triclinic Ca2V2O7(101) deposited on polar orthorhombic ZrO2(100) by r2SCAN+rVV10 => work of separation 1.11 J/m², shortest distance across 1.99 Å, interface dipole -0.793 eV